Computed values

Calculations on a neutral niobium-on-tantalum antisite defect in TaNb₄Ge₃ [#15] (32-atom cell, chemical potentials of the pure elements) with HSE06 (remark: doubtful: it includes the strain energy of another functional's geometry) yield a defect formation energy of -0.2 eV.
Calculations on a neutral selenium-on-tin antisite defect in LaSnSe [#139] (30-atom cell, chemical potentials of the pure elements) with r2SCAN (remark: doubtful) yield a defect formation energy of -1.4 eV.
With optPBE-vdW, we obtain for a neutral antimony-site vacancy in Cs₅CuSb₂ [#166] (32-atom cell, chemical potentials of the pure elements) (remark: doubtful: it includes the strain energy of another functional's geometry) a defect formation energy of 3.4 eV.
Calculations on a neutral zirconium-on-nickel antisite defect (5-fold site) in Zr₂PtNi₃Si₄ [#115] (40-atom cell, chemical potentials of the pure elements) with SevenNet-l3i5 (machine-learned potential) yield a defect formation energy of 2.7 eV.
With vdW-DF-cx, we obtain for a neutral iridium-site vacancy in Y₃Ir₂NiAl₃ [#157] (27-atom cell, chemical potentials of the pure elements) (remark: doubtful: it includes the strain energy of another functional's geometry) a defect formation energy of 2.0 eV.
Calculations on a neutral Pd vacancy in Y2PdAg [P4/mmm] (32-atom cell, from the pure elements) with r2SCAN yield a defect formation energy of 2.3 eV.
Calculations on a neutral S vacancy in CaSO4 [I41/a] (24-atom cell, from the pure elements) with MACE-MPA-0 (machine-learned potential) yield a defect formation energy of 8.9 eV.
Calculations on a neutral Fe-on-Si antisite in Fe3Si [P4/mmm] (32-atom cell, Fe-rich) with PBEsol yield a defect formation energy of 0.1 eV.
With PBEsol, we obtain for the neutral hydrogen interstitial in NiAs-type AlP [#194] (supercell size: 48 atoms, chemical potential limit: P-rich) a defect formation energy of 0.7 eV.
With PBEsol, we obtain for the neutral hydrogen interstitial in Ca₃UO₆ [#148] (40-atom cell, chemical potentials of the pure elements) a defect formation energy of 0.4 eV.
With LDA, we obtain for a neutral Sb vacancy (site 1 of 4) in Ga3Al4P3Sb4 [Cm] (42-atom cell, from the pure elements) (remark: doubtful: it includes the strain energy of another functional's geometry) a defect formation energy of 3.3 eV.
With optB88-vdW, we obtain for a neutral Ti vacancy in Li2TiN2 [P-3m1] (45-atom cell, from the pure elements) (remark: doubtful: it includes the strain energy of another functional's geometry) a defect formation energy of 10.5 eV.
Calculations on a neutral Co-on-Hf antisite (6-fold site) in Hf3Co4Si4 [Immm] (33-atom cell, from the pure elements) with PBEsol yield a defect formation energy of 3.2 eV.
With PBEsol, we obtain for a neutral gallium-on-aluminum antisite defect (site 1 of 2) in InGa₂Al₃P₆ [#115] (24-atom cell, chemical potentials of the pure elements) a defect formation energy of 0.3 eV.
With r2SCAN, we obtain for a neutral Se interstitial in Cd5SSeTe3 [Cm] (30-atom cell, from the pure elements) a defect formation energy of 0.8 eV.
Calculations on the neutral hydrogen interstitial in LaIr₄B₄ [#86] (36-atom cell, chemical potentials of the pure elements) with HSE06 (remark: doubtful: it includes the strain energy of another functional's geometry) yield a defect formation energy of 0.7 eV.
With HSE06, we obtain for a neutral native chromium interstitial in LiSrCrF₆ [#149] (27-atom cell, chemical potentials of the pure elements) (remark: doubtful: it includes the strain energy of another functional's geometry) a defect formation energy of 1.9 eV.
With PET-OMat-S (machine-learned potential), we obtain for a neutral C interstitial in Ti3Al2 [R-3m] (35-atom cell, Ti-rich) a defect formation energy of -0.3 eV.
Calculations on a neutral N vacancy in Ba2AuN2 [P-1] (30-atom cell, from the pure elements) with AM05 (remark: doubtful: it includes the strain energy of another functional's geometry) yield a defect formation energy of 1.1 eV.
With r2SCAN+SOC, we obtain for a neutral carbon-site vacancy in Hf₂Nb₂CN₃ [#10] (32-atom cell, chemical potentials of the pure elements) (remark: doubtful: it includes the strain energy of another functional's geometry) a defect formation energy of 1.5 eV.
Calculations on a neutral iodine-site vacancy (site 1 of 3) in ordered MgBr₀.₅I₁.₅ [#6] (24-atom cell, chemical potentials of the pure elements) with rVV10 yield a defect formation energy of 3.6 eV.
With r2SCAN, we obtain for a neutral Sc-on-Hf antisite (8-fold site) in ScHf2NbO8 [I-4] (24-atom cell, from the pure elements) (remark: doubtful) a defect formation energy of 2.9 eV.
With LDA, we obtain for a neutral S vacancy (next to 1 Hf and 2 Nb) in SnHfNb2S8 [P2/m] (24-atom cell, from the pure elements) (remark: doubtful: it includes the strain energy of another functional's geometry) a defect formation energy of 2.8 eV.
Calculations on a neutral Se vacancy (site 2 of 2) in Cd3SeTe2 [Cm] (36-atom cell, from the pure elements) with PET-OMat-S+D3(BJ) (machine-learned potential) yield a defect formation energy of 2.6 eV.
With PET-OMAD-S (machine-learned potential), we obtain for a neutral native antimony interstitial in Zr₁₀AlSnSb₄ [#5] (32-atom cell, chemical potentials of the pure elements) a defect formation energy of 3.0 eV.
With PET-OMat-S (machine-learned potential), we obtain for a neutral silicon-site vacancy (site 4 of 7) in ordered Sn₀.₅Si₃.₅C [#8] (30-atom cell, chemical potentials of the pure elements) a defect formation energy of 3.4 eV.
Calculations on a neutral Ga vacancy (5-fold site) in CaZnGa3 [I-4m2] (25-atom cell, from the pure elements) with WC (remark: doubtful: it includes the strain energy of another functional's geometry) yield a defect formation energy of 1.2 eV.
Calculations on a neutral Cl interstitial in KNa2SbCl6 [R3] (30-atom cell, from the pure elements) with MS0 (remark: doubtful: it includes the strain energy of another functional's geometry) yield a defect formation energy of 0.7 eV.
Calculations on a neutral platinum-site vacancy (site 1 of 3) in La₄Pt₃Cu [#25] (32-atom cell, chemical potentials of the pure elements) with r2SCAN yield a defect formation energy of 2.4 eV.
With LDA, we obtain for the neutral hydrogen interstitial in cubic perovskite KTaO₃ (40-atom cell, chemical potentials of the pure elements) (remark: doubtful: it includes the strain energy of another functional's geometry) a defect formation energy of 0.7 eV.
Calculations on a neutral Ta vacancy (site 2 of 2) in ZrTa3C4 [I4/mmm] (32-atom cell, from the pure elements) with optB88-vdW (remark: doubtful: it includes the strain energy of another functional's geometry) yield a defect formation energy of 4.6 eV.
With r2SCAN, we obtain for a neutral As vacancy (site 2 of 2) in Al3N2As [P3m1] (48-atom cell, from the pure elements) a defect formation energy of -0.3 eV.